[LDA] ordered In0.6Al0.4As0.2P0.8 (P1), Hg incorporated on the In sublattice (site 1 of 3), 1 out of 9: calculated maximum gap around the Fermi energy = 0.743 eV, calculated E_LUMO − E_HOMO = 0.000 eV
[r2SCAN] RhAl2 (P4/mmm): a-axis length = 4.238 Å, length of lattice vector c = 2.784 Å
[WC] InGa2P3 (Imm2), (010) surface plane, 11.8 Å thick film: ionization potential = 5.3 eV
[PBEsol] HfGeSi4N8 (Pm) (remark: doubtful: the cell and its end members may not have kept one structure): GeSi2N4–HfSi2N4 mixing energy (P21/m endmembers as reference) = 33.19 meV per atom
[PBEsol] Ta2O5 (Pmmn), (010) surface, 19.7 Å film: calculated band gap = 0.8 eV; vs experimental value: bulk Ta2O5 (phase not stated): band gap 3.9 eV
[PBE+D3(BJ)] HfSTe (P3m1), neutral missing Te atom (site 1 of 4), 36-atom supercell: mean outward relaxation of the nearest neighbours around the defect = 0.228 Å, largest displacement of a host atom = 0.241 Å
[PET-OMat-S (machine-learned potential)] Fe2CoNi (I-4m2): average volume per atom = 11 Å^3/atom
[PBE] HfO2 (hafnium dioxide), (100)-oriented film, thickness ~10 Å, Se replacing the outermost O atoms: ionization potential = 5.3 eV